SrMg₂Zn₄ [I4/mmm] | DFT (r2SCAN) | (ρλ)_max (worst transport axis): 19.7 ×10⁻¹⁶ Ω m²
TaNiAl [Amm2] | DFT (r2SCAN) | (ρλ)_max (worst transport axis): 47.7 ×10⁻¹⁶ Ω m²
Sc₄Pt [I4/m] | DFT (r2SCAN) | (ρλ)_max (worst transport axis): 51.4 ×10⁻¹⁶ Ω m²
Zr₂AuB₂ [Cmmm] | DFT (r2SCAN) | (ρλ)_max (worst transport axis): 14.3 ×10⁻¹⁶ Ω m²
Zr5MoZn4 [P4/mmm] | DFT (r2SCAN) | (ρλ)_max (worst transport axis): 37.5 ×10⁻¹⁶ Ω m²
AgCuOS [P21/m] | DFT (r2SCAN) | (ρλ)_max (worst transport axis): 27.3 ×10⁻¹⁶ Ω m²
VGe2 [P6222] | DFT (r2SCAN) | (ρλ)_max (worst transport axis): 27.3 ×10⁻¹⁶ Ω m² | transport spin polarisation: -46 %
TiMoIr₆ [P4/mmm] | DFT (r2SCAN) | (ρλ)_max (worst transport axis): 13.3 ×10⁻¹⁶ Ω m²
CuNi₃O₆ [Cmmm] | r²SCAN+U | (ρλ)_max (worst transport axis): 384 ×10⁻¹⁶ Ω m² | transport spin polarisation: -96 %
NiAs-type AuSn | DFT (r2SCAN) | (ρλ)_max (worst transport axis): 13.4 ×10⁻¹⁶ Ω m²
CaZr₄Zn₅ [P4/mmm] | DFT (r2SCAN) | (ρλ)_max (worst transport axis): 160 ×10⁻¹⁶ Ω m²
Sc₃Ga₄ [I4/mmm] | DFT (r2SCAN) | (ρλ)_max (worst transport axis): 13.9 ×10⁻¹⁶ Ω m²
Zn₇Ga₄Al [P3̄m1] | DFT (r2SCAN) | (ρλ)_max (worst transport axis): 9.53 ×10⁻¹⁶ Ω m²
Ca2Ir3AgGe4 [P-4m2] | DFT (r2SCAN) | (ρλ)_max (worst transport axis): 24.5 ×10⁻¹⁶ Ω m²
LaZnGe [P6̄m2] | DFT (r2SCAN) | (ρλ)_max (worst transport axis): 21.1 ×10⁻¹⁶ Ω m²
Ca₂Ir₄GeAs₃ [P4̄m2] | DFT (r2SCAN) | (ρλ)_max (worst transport axis): 72.2 ×10⁻¹⁶ Ω m²